At the r2SCAN meta-GGA level, Bi migration by the vacancy mechanism in ZrSi2 (space group Cmcm) (on Si's site, paired with a vacancy of Si, axes c < a < b) shows a Bader atomic charge of bismuth in the transition-state configuration of -0.38 e, a magnetic moment of Bi at the transition state of 0 Bohr magnetons, a relaxation volume at the saddle point of 11.3 Å3, a d_min(Bi-Si) at the TS of 2.79 Å and a d_min(Bi-Zr) at the TS of 2.87 Å.